Computed values

According to r2SCAN molecular dynamics, the recoil ejection of O from the surface of clean ($\bar{1}$11) surface of monoclinic ZrO$_2$ (cell 1.33 nm², 0 K, highest O in the slab (2 O-Zr bonds to the surface) recoiling with 13.18 eV at 25° from the outward normal, azimuth random and open, single trajectory) has a height gained by the oxygen atom after 5.11 fs of 0.57 Å, a height gained by the oxygen atom after 9.92 fs of 1.04 Å, a height gained by the oxygen atom after 16.31 fs of 1.55 Å, a height gained by the oxygen atom after 23.44 fs of 2.02 Å, a height gained by the oxygen atom after 32.38 fs of 2.50 Å and a height gained by the oxygen atom after 44.7 fs of 3.04 Å. At the r2SCAN molecular dynamics level, the recoil ejection of O from the surface of fluorinated wurtzite ZnO(0001), with 5.6 bridging F per nm² (kick along the outward normal to the O atom, which has 4 O-Zn bonds to the surface and lies 1.69 Å below the highest atom, 1.08 nm² cell at 0 K, one trajectory after a recoil of 8.959 eV) shows a height gained by the oxygen atom after 5.26 fs of 0.54 Å, a height gained by the oxygen atom after 10.82 fs of 1.07 Å, a height gained by the oxygen atom after 15.9 fs of 1.52 Å, a height gained by the oxygen atom after 23.02 fs of 2.03 Å, a height gained by the oxygen atom after 32.09 fs of 2.53 Å and a height gained by the oxygen atom after 43.14 fs of 3.01 Å.